Simulation summary

## La2RuInO6 (space group I4/m)
MACE-MPA-0 (machine-learned potential) results
remark: without LO-TO splitting
highest optical phonon frequency at Γ: 630 1/cm

## TaSe2, sheet
SevenNet-l3i5 (machine-learned potential) results
in-plane ⟨Y<sub>2D</sub>⟩: 55.65 N/m

## As2Te3, sheet, +1.5% uniaxial strain along a shortest lattice vector, other dimensions held
HSE06 results
EA: 4.13 eV

## SnPbGe2 (space group Pmm2), -0.8% biaxial strain in the (100) plane
PBE results
D(E) averaged from about 0.2 eV below to about 0.2 eV above E<sub>F</sub>: 0.173 states/eV per atom

## WMoTe4, sheet, +2.4% biaxial strain in its plane
PBE results
calculated E<sub>gap</sub>: 0.88 eV

## AlB<sub>5</sub>N<sub>3</sub>P<sub>3</sub> (space group Cm, monoclinic), -2.4% biaxial strain in (001), no Poisson relaxation
GFN1-xTB (tight binding) results
remark: doubtful
directionally averaged hole effective mass (harmonic mean): 0.504 m₀

## ordered Sn<sub>0.25</sub>Si<sub>0.25</sub>Ge<sub>0.5</sub> (space group R3m, rhombohedral)
PBE results
remark: doubtful: it includes the strain energy of another functional's geometry
formation enthalpy: 0.09 eV atom⁻¹

## ordered Hg<sub>0.5</sub>Zn<sub>0.5</sub>Se<sub>0.5</sub>Te<sub>0.5</sub> (space group R3m, rhombohedral)
PET-MAD-S 1.6 (machine-learned potential) results
elastic stiffness c44: 16.67 GPa
Poisson's ratio (Hill): 0.332
isotropic aggregate V<sub>P</sub>: 3.179 km/s
polycrystalline transverse sound velocity: 1.595 km/s
Debye temperature (elastic): 173.6 K

## LiScBr<sub>4</sub> (space group Cmmm, orthorhombic)
PBE+D3(BJ) results
mean atomic volume: 26.6 Å3/atom

## Hf<sub>2</sub>Zr<sub>2</sub>NbN<sub>5</sub> (space group I4/mmm, tetragonal), 5 GPa
PET-OMAD-S (machine-learned potential) results
mean atomic volume: 11.2 Å3/atom

## NaBa<sub>4</sub>Bi<sub>3</sub>O (space group I4/mcm, tetragonal), +2% [001] uniaxial strain
PBEsol results
remark: doubtful: the gap is so narrow that the bands may be inverted
directionally averaged hole effective mass (harmonic mean): 0.553 m₀

## GeSi3O8 (space group P-4), +1.5% biaxial strain in the (001) plane
PBEsol results
elastic strain energy: 0.878 meV/atom
average in-plane stress (σ<sub>xx</sub> + σ<sub>yy</sub>)/2 (tensile > 0): 0.619 GPa

## In6P4SbAs (space group C2), +1.8% shear strain between [100] and [010]
PBEsol results
calculated E<sub>gap</sub>: 0.00 eV

## InScNP (space group P3m1, trigonal), in the unit cell of InScNAs
PBE results
remark: without LO-TO splitting
highest optical phonon frequency at Γ: 432 1/cm

## Ta<sub>3</sub>Zr<sub>2</sub>N<sub>5</sub> (space group R-3m, rhombohedral)
PBE results
calculated E<sub>gap</sub>: 0.00 eV

## AgCuSnBi (space group P3m1, trigonal)
MACE-MPA-0 (machine-learned potential) results
mean atomic volume: 23.1 Å3/atom

## Ni<sub>3</sub>Cu<sub>3</sub>Sn<sub>2</sub> (space group Pm, monoclinic), 9 GPa
PBE results
D(E) averaged from about 0.2 eV below to about 0.2 eV above E<sub>F</sub>: 0.478 states/eV per atom

## Cd<sub>2</sub>ZnSe<sub>3</sub> (space group P3m1, trigonal)
Stillinger-Weber (force field) results
Voigt–Reuss–Hill shear modulus: 30.11 GPa
E<sub>Hill</sub>: 77.00 GPa
elastic stiffness c11: 107.9 GPa
elastic stiffness c12: 39.78 GPa
elastic stiffness c13: 32.84 GPa
elastic stiffness c33: 96.37 GPa

## ordered RuGe<sub>0.25</sub>Sn<sub>0.75</sub> (space group R3, rhombohedral)
PET-MAD-S 1.6 (machine-learned potential) results
softest optical mode frequency at q = 0 (negative if unstable): 83.34 1/cm

## YLaSi<sub>2</sub>O<sub>7</sub> (space group C2, monoclinic)
PBE results
calculated direct band gap: 4.929 eV

## MnMoAs<sub>2</sub>Cl<sub>2</sub> (space group Cm, monoclinic), +2.4% equibiaxial strain in (001)
optB88-vdW results
D(E) averaged from about 0.2 eV below to about 0.2 eV above E<sub>F</sub>: 0.547 states/eV per atom
spin polarization P close to the Fermi level: -12.29 %
max. atomic spin moment m<sub>s</sub>: 2.244 μB

## scandium oxide (Sc<sub>2</sub>O<sub>3</sub>) (space group Pbcn, orthorhombic), in the unit cell of Y<sub>2</sub>O<sub>3</sub>
r2SCAN results
mean nearest-neighbour distance: 2.136 Å
mean distance between the scandium site and the 6 closest atoms: 2.281 Å

## Sr<sub>3</sub>AlNbO<sub>7</sub> (space group I4mm, tetragonal), -0.5% equibiaxial strain in (001)
PBEsol results
lattice parameter a: 3.875 Å
c lattice constant: 20.67 Å
mass density: 5.292 g/cm^3
mean nearest-neighbour distance: 2.070 Å
shortest bond length from Nb to its first coordination sphere: 1.899 Å
longest Nb–neighbour distance in the first coordination sphere: 2.048 Å

## PbMgFeH<sub>6</sub> (space group F-43m, cubic)
SevenNet-0 (machine-learned potential) results
remark: without LO-TO splitting
highest optical phonon frequency at Γ: 1902 1/cm